Simulation summary

KNbS<sub>2</sub> in No. 160; r2SCAN meta-GGA; net magnetic moment: 0.00 μB/atom
Na<sub>2</sub>Ga<sub>11</sub>O<sub>17</sub> in No. 166; r2SCAN meta-GGA; net magnetic moment: 0.00 μB/atom